We ran DFT (PBE) on ordered Ta₀.₅Nb₀.₅As₀.₅P₀.₅ in Cm, #8 (-2.25% biaxial strain parallel to (010)) and found that its longest As bond length in the first coordination shell is 2.616 Å and its lattice strain perpendicular to the (010) planes is 2.171 %.
We ran DFT (PBE) on ordered Ta₀.₇₅Nb₀.₂₅As₀.₇₅P₀.₂₅ in C2, #5 (+1.6% biaxial strain parallel to (001)) and found that its longest As bond length in the first coordination shell is 2.690 Å and its lattice strain perpendicular to the (001) planes is -0.641 %.
When GeAs₂S₂Te₂ in Cm, #8 (at p = 4 GPa) is calculated with DFT (PBEsol) (remark: doubtful: the result may have an error that comes from the set-up or the analysis), the longest As bond length in the first coordination shell is 2.997 Å.
When Ga₄As₃Bi in Pmm2, #25 (at p = 4 GPa) is calculated with DFT (PBEsol), the longest As bond length in the first coordination shell is 2.440 Å and the volume change is -5.648 %.
We ran DFT (PBE) on Ga3PAs2 in Imm2 (-0.75% uniaxial strain along [001]) and found that its longest As bond length in the first coordination shell is 2.483 Å and its average strain perpendicular to the loading direction is 0.225 %.
When AsB₃O₆ in C2, #5 (uniaxial [001] strain of +1%) is calculated with r2SCAN meta-GGA, the longest As bond length in the first coordination shell is 1.769 Å and the average strain perpendicular to the loading direction is -0.024 %.
We ran DFT (PBEsol) on ordered GaAs₀.₈Sb₀.₂ in Imm2, #44 (+0.5% biaxial strain parallel to (010)) and found that its longest As bond length in the first coordination shell is 2.482 Å and its lattice strain perpendicular to the (010) planes is -0.254 %.
When Ca₃AsSb in Pmm2, #25 (-1% biaxial strain parallel to (001)) is calculated with DFT (PBE), the longest As bond length in the first coordination shell is 3.018 Å and the lattice strain perpendicular to the (001) planes is 0.664 %.
When GaAl₅As₆ in Pmm2, #25 is calculated with DFT (PBEsol), the longest As bond length in the first coordination shell is 2.461 Å.
When Ga2Al2P3As in Amm2 is calculated with DFT (PBEsol), the longest As bond length in the first coordination shell is 2.430 Å.
We ran DFT (PBEsol) on BAlAsSb in Pmm2, #25 (uniaxial [010] strain of +0.5%) and found that its longest As bond length in the first coordination shell is 2.435 Å and its average strain perpendicular to the loading direction is -0.104 %.
We ran DFT (PBE) on ordered In₀.₅Ga₀.₂₅Al₀.₂₅P₀.₅As₀.₅ in Pm, #6 (+1.2% biaxial strain parallel to (010)) and found that its longest As bond length in the first coordination shell is 2.690 Å and its lattice strain perpendicular to the (010) planes is -0.714 %.
When InGaAlAs₃ in Pmm2, #25 is calculated with DFT (PBEsol), the longest As bond length in the first coordination shell is 2.613 Å.
When In₂GaAsSb₂ in Pmn2₁, #31 is calculated with DFT (PBEsol), the longest As bond length in the first coordination shell is 2.674 Å.
When ordered AlSb₀.₂₅P₀.₂₅As₀.₅ in Pm, #6 (uniaxial [001] strain of +1.5%) is calculated with DFT (PBEsol), the longest As bond length in the first coordination shell is 2.524 Å.
We ran DFT-LDA on BaZn2As2 in Pnma and found that its longest As bond length in the first coordination shell is 2.560 Å.